DFT results

crystal; space group; theory; remark; bulk modulus B_0 [GPa]
LaYAuZn; F-43m, no. 216; SOGGA; -; 72
V4MoAl; P4/mmm, no. 123; MACE-MPA-0 (machine-learned potential); -; 178
Ca3YPt4Cd2; C2, no. 5; DFT-PBEsol; -; 89
Cs2AgAuTe2; P-6m2, no. 187; MACE-MPA-0 (machine-learned potential); -; 23
TaWRu4; Cmmm, no. 65; PET-OMat-S (machine-learned potential); -; 233
Mg3Zn3S2Te4; Cm; DFT-PBEsol; -; 48
Zr3NbC2N2; P-6m2, no. 187; DFT-PBEsol; -; 265
SrCaAuAs; F-43m; BEEF-vdW; -; 42
Mg2NiAg; Fm-3m, no. 225; BEEF-vdW; -; 71
Tl2SrPb2Se4; C2/m; DFT-PBEsol; -; 24
Ta3ZrVN5; P3m1, no. 156; DFT-PBEsol; -; 325
K4TlF5; I4, no. 79; PET-MAD-S 1.6 (machine-learned potential); -; 34
Sr2BiCl; R-3m, no. 166; BEEF-vdW; -; 20
Na2AcYTe3S; Pm, no. 6; PET-OMat-S (machine-learned potential); -; 22
BaSrGa; F-43m, no. 216; DFT-HSE06; -; 19
Cu2HgSiSTe3; Cm, no. 8; PET-OMat-S (machine-learned potential); -; 49
Fe3CoB2; Fmm2, no. 42; DFT-PBEsol; -; 274
BaSrAlNbO6; F-43m, no. 216; DFT-PBEsol; -; 177
Hg2Mg4SeTe5; P3m1, no. 156; SOGGA; -; 40
La2Co2AlSi; P4mm; MACE-MPA-0 (machine-learned potential); -; 40
ZrSi4C2Ge3; Imm2, no. 44; MACE-MPA-0 (machine-learned potential); -; 80
NbTiSi2; Pmn21, no. 31; DFT-PBEsol; -; 177
V5Mo2; I4/mmm, no. 139; DFT-PBEsol; -; 220
ordered Ba0.25Sr0.75Cl2; Pm-3m, no. 221; PET-MAD-S 1.6 (machine-learned potential); -; 37
Bi2InTeSe3Cl; Cm; DFT-r2SCAN; -; 28
Al4Se4BrClI2; P1, no. 1; HSE06+D3(BJ); -; 17
ZrSnO4; I41md, no. 109; DFT-r2SCAN; -; 209
TaVNb2W2C6; Amm2, no. 38; DFT-PBEsol; -; 347
B5N4Sb; I-4; DFT-r2SCAN; -; 222
Cu2HgGeSSe3; Cm, no. 8; PET-MAD-S 1.6 (machine-learned potential); -; 60
KPbTlBr6; P312, no. 149; SevenNet-l3i5+D3(BJ) (machine-learned potential); -; 17
Fe2PbO4 spinel; -; SevenNet-0 (machine-learned potential); not the ground state; 102